Computed values

formula, space group, case, theory, remark, result
RhPtCu4, P4/mmm, -, DFT (PBEsol), -, bulk modulus 201 GPa
ordered PbS₀.₅Te₀.₅, R3m, -, DFT-LDA, -, average volume per atom 29.3 Å3/atom
SnPd₇Sb₂, I4/mmm, "neutral palladium vacancy (V(Pd)) (10-fold site), 30-atom cell", DFT (PBEsol), -, mean density of states in a window of roughly ±0.4 eV centred on E_F 0.372 states/eV per atom
Mo₈WTa₃, Immm, -, r2SCAN meta-GGA, -, lattice constant a 4.506 Å; lattice parameter b 9.011 Å; c 9.591 Å; density 12.74 g/cm³; average nearest-neighbor distance 2.734 Å; smallest interatomic separation 2.708 Å
Zn₃Ni₈Zr, P3m1, "neutral zirconium-on-nickel antisite defect (Zr(Ni)) (site 2 of 4), 36-atom cell, from the pure elements", HSE06 hybrid DFT, doubtful: it includes the strain energy of another functional's geometry, E_form -0.99 eV
(001) TaZr₄N₄ surface, I4/m, 6.9 Å film, r2SCAN+SOC, -, vacuum work function 2.99 eV
In₉Mg₂Sr, P4/mmm, "neutral strontium-on-magnesium antisite defect (Sr(Mg)), 24-atom cell, from the pure elements", SevenNet-l3i5 (machine-learned potential), -, E_form -1.09 eV
(101) SnHf₅Sb₂ surface, I4/mcm, 10.0 Å film, SevenNet-l3i5 (machine-learned potential), -, γ_surf 0.98 J/m2